In the lab, Al2O3 (α, R-3c) shows a formation enthalpy of -1675.7 kJ/mol. DFT-r2SCAN gives Al$_2$O$_3$ [C2/m] a formation energy per atom of -3.25 eV/atom.
r2SCAN+rVV10 predicts that ZrTaV$_2$Se$_6$ [P2$_1$/m] has a total magnetic moment per atom of 0.00 μB per atom.
r2SCAN+rVV10 predicts that SnIr$_2$O$_7$ [P4$_2$/mmc] has a calculated E$_g$ of 0.00 eV.
PBEsol+DMFT at 600 K with J = 0.68 eV and a fixed double counting predicts that MnFe$_3$B$_3$ [Pnma] (j: 0.68, double counting: fixed, bands: pbesol, kelvin: 600) has a smaller of the magnetic-ion shares of the valence and conduction band edge states in DMFT, taken as 0 when no gap exists or a wide band sets it of 0.00 %.
DFT-HSE06 gives KMgCoFe$_3$O$_8$ [P3] a total magnetic moment per atom of 0.00 μB per atom.
DFT-r2SCAN gives Pr$_2$MnCoC$_2$ [P4$_2$/mcm] (remark: 4f moments left out) a total magnetic moment per atom of 0.00 μB per atom.
DFT-r2SCAN gives Ir$_2$Zn$_3$Sn$_5$ [P1] an average volume per atom of 22.0 Å³ per atom.
DFT-r2SCAN gives CuMoO$_4$ [Cmcm] a mass per unit volume of 4.85 g/cc, a signed distance to the hull of all other phases (positive above) of 44 meV/atom and an atomisation energy per atom of 5.09 eV/atom.
DFT-HSE06 predicts that PrBi2O4Cl [P4/mmm] (remark: 4f levels left out) has a calculated E$_g$^dir of 2.64 eV.
DFT-HSE06 gives TcO3 [Pnma] a calculated E$_g$^dir of 1.85 eV, a calculated band gap in the presence of spin-orbit coupling of 1.76 eV, a mass per unit volume of 4.20 g/cc and a signed distance to the hull of all other phases (positive above) of 113 meV/atom.
DFT-PBEsol gives Sr$_3$Fe$_2$B$_4$C$_4$AsP [Aea2] a mass per unit volume of 4.76 g/cc, a signed distance to the hull of all other phases (positive above) of 85 meV/atom and a total DOS at the Fermi energy of 0.16 per eV per atom.
r2SCAN+rVV10 predicts that Bi$_2$CuInO$_6$ [P$\bar{1}$] has a formation energy per atom of -1.28 eV/atom.
rev-vdW-DF2 gives Cu(SCN)2 [P-1] a formation energy per atom of 0.27 eV/atom.
DFT-r2SCAN gives AlNbO4 [P2/c] a total magnetic moment per atom of 0.00 μB per atom.
r2SCAN+rVV10 predicts that Rh$_2$WO$_7$ [P2$_1$] (remark: the magnetic order is undecided) has a total magnetic moment per atom of 0.16 μB per atom.
DFT-r2SCAN gives Ti3Mo [R-3m] a mass per unit volume of 5.98 g/cc, a signed distance to the hull of all other phases (positive above) of 44 meV/atom, an atomisation energy per atom of 4.94 eV/atom and a total DOS at the Fermi energy of 0.93 per eV per atom.
r2SCAN+rVV10, harmonic predicts that Mo5O14Cl2 [Cm] has a lowest Γ-point optical phonon frequency (r2SCAN, negative if imaginary) of 31 cm⁻¹, a r2SCAN maximum zone-center phonon frequency without the nonanalytic correction of 1057 cm⁻¹, a r2SCAN frequency of the softest cell-doubling mode (imaginary shown as negative) of -108 cm⁻¹, a largest-magnitude imaginary frequency in the r2SCAN phonon spectrum (shown as negative, 0 if none) of -108 cm⁻¹ and a highest frequency in the r²SCAN phonon dispersion of 1060 cm⁻¹.
r2SCAN+rVV10 gives Y$_2$ZrS$_5$ [Pnma] a mass per unit volume of 4.41 g/cc, a signed distance to the hull of all other phases (positive above) of -28 meV/atom and an atomisation energy per atom of 5.97 eV/atom.
r2SCAN+rVV10 gives TaC$_2$O$_6$ [P$\bar{4}$] a mass per unit volume of 4.28 g/cc, a signed distance to the hull of all other phases (positive above) of 58 meV/atom and an atomisation energy per atom of 6.51 eV/atom.
r2SCAN+U predicts that Cu$_4$MnTiO$_6$ [Cm] has a spin-spiral rotation angle per unit length of 475 ° per nm, a spin-spiral period of 8 Å and an angle away from parallel or antiparallel alignment for the spiral's nearest rotating spins of 41 deg.
DFT-r2SCAN gives Sr$_3$Co$_2$Ni$_4$P$_6$ [Immm] an average volume per atom of 16.7 Å³ per atom.
r2SCAN+rVV10 predicts that Cs3Sb2Br6Cl3 [P-3m1] has a mass per unit volume of 4.19 g/cc, a signed distance to the hull of all other phases (positive above) of -3 meV/atom and an atomisation energy per atom of 2.96 eV/atom.
r2SCAN+rVV10 gives SbBr [P2$_1$/m] a mass per unit volume of 5.06 g/cc, a signed distance to the hull of all other phases (positive above) of 44 meV/atom and an atomisation energy per atom of 2.54 eV/atom.
classical Monte Carlo in a field (on HSE06's couplings and r2SCAN+U's moments) gives VO2 [Pmn21] a peak volumetric MCE entropy change (ΔB = 5 T) of 63 mJ/(cm³ K) and a peak specific magnetic entropy change (ΔB = 5 T) of 13.5 J/(kg K).